Zn₂Co₃O₈ (P6₃mc) by r2SCAN+U -> net moment 0.00 μB/atom